With GGA-PBEsol, we obtain for tetragonal Zn2TeS (space group P-4m2) a maximum zone-centre vibrational frequency of the computational cell of 272.8 cm-1 and a mixing energy relative to ZnS and ZnTe in the F-43m structure of 63.06 meV per atom. Calculations on orthorhombic Cd4PbSn3S8 (space group Pmm2) with PET-OMat-S (machine-learned potential) yield a maximum zone-centre vibrational frequency of the computational cell of 245.5 cm-1 and a mixing energy relative to Pb5Sn3S8 and Cd5Sn3S8 in the Pmm2 structure of 4.248 meV per atom. With SG4, we obtain for Sr2ZrTaO6 (space group Fm-3m) a maximum zone-centre vibrational frequency of the computational cell of 820.2 cm-1, a Poisson's ratio (Hill) of 0.300, a longitudinal wave velocity of the polycrystalline aggregate of 6.582 km s⁻¹, a transverse sound velocity vt of the polycrystalline aggregate of 3.516 km s⁻¹ and a θD^el of 490.2 K. With PET-OMat-S (machine-learned potential), we obtain for Ta3MoRh2Co2 (space group Fmm2) a maximum zone-centre vibrational frequency of the computational cell of 231.5 cm-1 and a mixing energy relative to Mo2RhCo and Ta2RhCo in the Pmmm structure of -5.657 meV per atom. Calculations on tetragonal SnSi3O8 (space group P-4m2) with MACE-MPA-0 (machine-learned potential) yield a maximum zone-centre vibrational frequency of the computational cell of 1179 cm-1. Calculations on orthorhombic Sr3CaFePtO8 (space group Amm2) with CHGNet 0.3.0 (machine-learned potential) yield a maximum zone-centre vibrational frequency of the computational cell of 602.9 cm-1. With GGA-PBEsol, we obtain for monoclinic B8C4SeS3 (space group C2) a maximum zone-centre vibrational frequency of the computational cell of 1021 cm-1, a median optical excitation energy of 6.966 eV and a mixing energy relative to B2CS and B2CSe in the I-42d structure of 11.54 meV per atom. With GGA-PBEsol, we obtain for trigonal Cs2SnF6 (space group P-3m1) a maximum zone-centre vibrational frequency of the computational cell of 534.2 cm-1. Calculations on orthorhombic TaNb3Co8 (space group Imm2) with MACE-MPA-0 (machine-learned potential) yield a maximum zone-centre vibrational frequency of the computational cell of 297.6 cm-1 and a mixing energy relative to TaCo2 and NbCo2 in the P63/mmc structure of -1.867 meV per atom. Calculations on orthorhombic Ta4RuRh3Ga2Al2 (space group Imm2) with SevenNet-l3i5 (machine-learned potential) yield a maximum zone-centre vibrational frequency of the computational cell of 330.6 cm-1 and a mixing energy relative to Ta2Rh2GaAl and Ta2Ru2GaAl in the P-6m2 structure of 1.925 meV per atom. Calculations on tetragonal Cs2NaLaBr4Cl2 (space group I4/mmm) with PBEsol+D3(BJ) yield a maximum zone-centre vibrational frequency of the computational cell of 287.9 cm-1. With PET-OMat-S (machine-learned potential), we obtain for tetragonal Sc3AlAs4S16 (space group I-4) a maximum zone-centre vibrational frequency of the computational cell of 443.6 cm-1.